DFT results

amorphous-phase InGaZnO₄, O atom (bonded to 2 In and 1 Ga; 3.35 Å from the defect) at interstitial H (charge -1; as a hydroxyl; nearest metals Zn at 2.6 Å, Ga at 2.7 Å, In at 2.7 Å, Zn at 2.8 Å and Ga at 2.8 Å) by HSE06 on r²SCAN geometries (remark: such values missed their lab check; a learned potential made the glass; metals trap two of the electrons, and in HSE06 such forms are almost never as stable as charge +1) → quadrupole coupling C_Q of ¹⁷O 5.06 MHz
gas-phase reaction Rh(PF₃)₃⁻ → Rh(PF₃)₂⁻ + PF₃ by ωB97M-V//ωB97X-D3(BJ) (remark: not checked against measurements) → dissociation energy at 0 K 2.00 eV
monoclinic Ga₂O₃, germanium-vacancy pair (GeGa–VGa), charge -1, spin 1/2, on the Ga site with 4 O at a mean 1.84 Å and the Ga site with 4 O at a mean 1.84 Å, about Cs symmetry, nucleus: O with 4 Ga at 1.87 to 2.12 Å, 2.56 Å from the atom with the most spin, mean of 2 alike by DD-PBE0 on HSE06 geometries (remark: this charge is never the stable one) → isotropic ¹⁷O hyperfine coupling a -7.30 MHz, axial ¹⁷O hyperfine coupling b (A∥ = a + 2b) -7.30 MHz, quadrupole coupling eQVzz/h of ¹⁷O -2.29 MHz, net spin on the atom (in its Voronoi cell) 0.038 electrons
gaseous GaH2(OEt), name: ethoxodihydridogallium by r²SCAN-D4//ωB97X-D3(BJ) (remark: not checked against measurements) → vertical ionization energy 9.80 eV, adiabatic ionization energy 8.98 eV, adiabatic electron affinity 0.40 eV, anion vertical detachment energy 1.24 eV
gas-phase dissociative ionization e⁻ + GaCl(NEtMe) → Ga(NEtMe) + Cl⁺ + 2 e⁻ by r²SCAN-D4//ωB97X-D3(BJ) (remark: not checked against measurements) → thermochemical threshold energy at 0 K 15.70 eV
SiF₂ adsorption on Si(100)-2×1 with a single Cl on each atom of every dimer, coverage 0.85 per nm², reacted: SiF2Cl (with Cl from the surface, on Si) by ωB97M-V//r²SCAN+rVV10 (remark: not checked against measurements; other products may be lower) → reactive adsorption energy from the gas (negative if exothermic) -1.56 eV
amorphous Si3N4 with 4.3 NH2 and 4.3 NH per nm², etch step (*N)2(*NH)Si(NH2) + HF(g) → (*N)2(*NH)SiF + NH3(g) (HF replacing NH2, with a neighbouring group of the surface as the proton's relay), at the Si that starts bonded to N at 1.71, N at 1.71, N at 1.81 and N at 1.85 Å, whose 1.71 Å bond breaks, 1.16 nm² cell by RPBE//r²SCAN+rVV10 (remark: r2SCAN+rVV10 missed its lab check on barriers; its edge-sharing tetrahedra may be unusually reactive; one patch of a glass that a learned potential made; one site of one small amorphous model; other bonds change too; the surface is metastable, as it has a lower form) → activation barrier (from an intermediate) 1.42 eV, transition-state energy (relative to the separated reactants) 0.68 eV, reverse barrier (from an intermediate) 1.65 eV
dissociation of adsorbed (CH₃)₃CNH₂ into adsorbed CH₃C(CH₂)(CH₃)NH₂ and H on Mo/N-terminated β-Mo₂N(001) by harmonic transition-state theory on r²SCAN+rVV10//rev-vdW-DF2 (remark: the same calculation in rev-vdW-DF2 missed its lab check on barriers) → log10 of the forward rate constant in s⁻¹ (200 °C) 6.3, log10 of the forward rate constant in s⁻¹ (300 °C) 7.3, log10 of the forward rate constant in s⁻¹ (400 °C) 8.0, log10 of the backward rate constant in s⁻¹ (300 °C, per site at unit coverages) 4.6, log10 of the reaction probability per collision from the gas (300 °C) 0.0